{"formula": "the aqueous conversion of [Bi(H3SiO4)(H2O)7]²⁺ (dodecahedral, singlet, ligand bound by 1 O, protonated at O ×3) to [Bi(H3SiO4)(H2O)5]²⁺ (pentagonal pyramidal, singlet, ligand bound by 1 O, protonated at O ×3)", "case": "balanced by liquid water; ligand, in any protonation state: silicate", "xc": "ωB97M-V/SMD//B3LYP-D4 with no outer waters", "remark": "not checked against measurements", "ΔG⦵ at 25 °C [kJ/mol]": -6.6}